We ran r²SCAN on PuMnBe$_{2}$H$_{8}$ (P$\bar{3}$1m) and found that its electron mass (in the ab plane) is 39 m_e and its electron mass (along c) is 7.7 m_e.
When C$_{20}$H$_{16}$Cl$_{2}$N$_{4}$O$_{8}$Pt (P$\bar{1}$) is calculated with r2SCAN+rVV10, the electron density of states mass is 8.0 m_e, the effective density of conduction states at 300 K is 5.7e+20 per cm³, the distance to the next conduction band is 0.41 eV, the hole mass is 3.0 m_e, the hole density of states mass is 3.1 m_e and the effective density of valence states at 300 K is 1.4e+20 per cm³.
When Tl2PbRuF8 (P2/m) is calculated with r²SCAN, the net magnetic moment is 0.00 μB per atom.
When Sc$_{8}$P$_{3}$NSe$_{4}$ (R$\bar{3}$m) is calculated with r²SCAN, the field gradient Vzz (P) is 0.47 ×10²¹ V/m², the field gradient's asymmetry (P) is 0.65, the field gradient Vzz (N) is 0.22 ×10²¹ V/m², the field gradient's asymmetry (N) is 0.00, the quadrupole coupling size (N) is 0.107 MHz and the highest NQR line (N) is 0.080 MHz.